DFT results

Calculations on 3C-SiC (F-43m) (+0.75% shear deformation between [110] and [001]) with PBEsol yield a total energy per atom referenced to zero strain of 0.443 meV/atom and a shearing stress of 1.828 GPa.

Calculations on BaCuScSe3 (P21/m) with r2SCAN yield an average electron effective mass of 0.55 mₑ.

Calculations on InBi (P4/nmm) (+0.8% biaxial strain parallel to (001)) with HSE06 yield a lowest optical phonon frequency at Γ (imaginary shown as negative) of 41.20 1/cm.

Calculations on Nb10PbSi (C2/m) with BLYP yield a near-Fermi-level density of states (DOS, window half-width ≈ 0.4 eV) of 0.929 states/eV per atom.

With PBEsol, we obtain for BaRu2Sn2 (I4/mmm) a lowest optical phonon frequency at Γ (imaginary shown as negative) of 76.02 1/cm.

Calculations on MgTaCu2 (P4/mmm) with LDA yield an average volume per atom of 14.0 A^3/atom.

With PET-OMat-S (machine-learned potential), we obtain for RuGa2 (Fddd) (P = 9 GPa) an average volume per atom of 13.7 A^3/atom.

Calculations on LaScGa4 (P6/mmm) with SevenNet-0 (machine-learned potential) yield a bulk modulus K of 69 GPa.